Simulation summary

When a H–Nb defect pair (H_i–Nb_Hf) in m-HfO2 (charge -1, spin 1/2, about C1 symmetry, nucleus: Nb with 1 H at 1.76 Å and 7 O at 2.08 to 2.32 Å, part of the defect and with the most spin) is calculated with DFT-HSE06 (remark: transition-metal guests' couplings missed their lab check; the orbital term is left out, and may be large), the anisotropic hyperfine constant b of ⁹³Nb (A∥ = a + 2b) is -98.9 MHz.